Compound, Case, Method, Remark, Stable charge across the gap of amorphous InGaZn4O7 [e]
interstitial Zn near the interface of amorphous Al2O3 on amorphous InGaZn4O7, "6.9 Å into the amorphous InGaZn4O7 from interface 2, bonded to 4 O at charge +2", HSE06, one site in one model; shallow levels aren't counted; includes a wider rearrangement of the stack; the defect moves or rebonds away from this site, 2